Simulation summary

formula & space group & functional & formation enthalpy [eV per atom] \\
\hline
trigonal Dy1 O8 Rb1 Se2 & P$\bar{3}$, #147 & r2SCAN meta-GGA & -1.7 \\
monoclinic As1 K1 S3 & P2$_{1}$, #4 & r²SCAN+rVV10 & -0.6 \\